[PBE] ordered In0.5Ga0.5Sb0.25P0.75 in R3m (remark: doubtful: the cell and its end members may not have kept one structure): energy of mixing from InGaP2 and InGaSb2 in the R3m structure = 21.17 meV/atom